crystal  case  theory  remark  leaving-group distance d(W–O_lg) at the attacked W [angstrom]  d(W–S) between the attacked atom and the S from the molecule [angstrom]  distance between the attacking molecule's sulfur and the transferring hydrogen [angstrom]  internuclear distance r from the migrating H to the leaving-group O [angstrom]
WO$_{3}$ (amorphous)  reaction W-O + H2S → W-SH + H-O of one molecule with one W-O bond, at one 1.7 Å bond picked for a low product, with the attacked W bonded to 4 O, and the leaving O to 1 W, with the molecule beside it, before it reacts  r2SCAN+rVV10  a learned potential made the glass; other bonds change too; its cells are open ones, with large voids  1.71  2.66  1.35  2.67